First-principles data

Ge(100)-(2×1):H with one H per dimer atom, etch step (*Ge)2(*GeH)Ge(OH) + H2O(g) + NH3(g) → (*Ge)2Ge(OH)2 + *GeH2 + NH3(g) (H2O breaking the Ge-Ge dimer bond, with NH3 as the proton's relay), lateral cell size: 1.28 nm² by r²SCAN+rVV10 (remark: other bonds change too) → new Ge-O bond length in the product 1.80 Å, new Ge-H bond length in the product 1.53 Å